At the HSE06 level, the silicon–boron complex (SiB–BN) in h-BN in P6₃/mmc, no. 194 (at the measured lattice, charge 0, spin 1/2, about Cs symmetry, nucleus: B with 2 N at 1.45 to 1.46 Å and 1 B at 1.61 Å, 1.61 Å from the atom with the most spin, mean of 2 alike) (remark: in a test radical the isotropic part was over 25% off the all-electron value) shows an isotropic ¹¹B hyperfine coupling constant of -20.9 MHz and an axial part b of the boron-11 hyperfine tensor (where A∥ = a + 2b) of 3.42 MHz.